Within HSE06 on r2SCAN geometries, an In atom (neighbours O at 2.10, 2.10, 2.16, 2.17, 2.21 and 2.45 Å; nearest metal Ga at 3.06 Å; 5.3 Å from the defect) at an O vacancy with one H 4.1 Å away (charge 0; as H on metal; the missing O was bonded to 2 In, 1 Ga and 1 Zn; the metals nearest to the vacant site are In at 1.9 Å, In at 2.1 Å, Zn at 2.2 Å, Ga at 3.3 Å and Ga at 3.4 Å) in InGaZnO4 in the amorphous state (remark: a learned potential made the glass; it may ionize in a larger cell; this form is never the stable one in HSE06) is found to have a s-orbital spin population in the atom's PAW sphere of 0.004 electrons, an on-site p spin magnetisation within the PAW radius of 0.001 electrons and a spin-up minus spin-down d occupation in the atom's PAW sphere of 0.000 electrons.